DFT results

compound & symmetry & case & measured & functional & remark & result \\
\hline
cubic In$_4$Na$_{16}$SiTe$_{12}$ & I23 & - & - & HSE06 & - & net magnetic moment μ 0.0 μB/atom \\
rhombohedral ordered IrSb$_{2.25}$As$_{0.75}$ & R3 & - & - & r²SCAN+rVV10 & - & cell volume per atom 24 Å3/atom \\
cubic K$_2$O$_6$TeTi & Fm$\bar{3}$m & - & - & r²SCAN, without spin-orbit coupling, over all directions & - & CBM effective mass 0.45 m_e \\
triclinic Br$_2$ClI$_3$NbTl(001) surface & P1 & - & - & r²SCAN+rVV10 & may be polar & surface energy per unit area 0.2 J/m^2 \\
trirutile nickel tantalate & - & temperature: 300 & - & r²SCAN+U & - & four-phonon contribution to the total scattering rate of heat-carrying phonons at 300 K (BTE, r2SCAN+U) 14.0 %; thermal-conductivity-weighted median phonon mean free path Λ$_{50}$ at 300 K (Boltzmann transport, r2SCAN with Hubbard U) 16.7 nm \\
trigonal calcium metatantalate (CaTa$_2$O$_6$) & P$\bar{3}$ & - & CaTa2O6 (phase not stated): band gap 4.0 eV & HSE06 & - & theoretical direct gap E$_g$^dir 5.88 eV; theoretical energy gap including spin-orbit interaction 5.85 eV \\
monoclinic Bi$_2$MgO$_9$PbTi$_2$ & Cm & - & - & HSE06 & - & cell volume per atom 14 Å3/atom \\
orthorhombic gallium monoxide (GaO) & Pnnm & - & - & r2SCAN & - & E$_{form}$ -1.7 eV atom⁻¹ \\
orthorhombic B$_4$Hf$_3$NZr & Pmmm & - & - & PBEsol & - & calculated density 10.95 g/cm3; energy above the convex hull of competing phases 14 meV atom⁻¹; DOS(E$_F$) 0.18 per eV per atom \\
cubic sodium auride (NaAu) & Fm$\bar{3}$m & - & - & r²SCANh & - & theoretical electronic band gap 1.6 eV \\
Mn3GeO8 & Pm & - & - & HSE06 & - & theoretical direct gap E$_g$^dir 3.14 eV; theoretical energy gap including spin-orbit interaction 3.12 eV; calculated density 5.08 g/cm3; energy above the convex hull of competing phases 15 meV atom⁻¹ \\
rhombohedral C$_6$Mo$_2$ScTi$_3$ & R$\bar{3}$m & - & - & phonons alone in r²SCAN, at 300 K & - & electron λ$_{mfp}$ (300 K, r2SCAN) 3.6 nm \\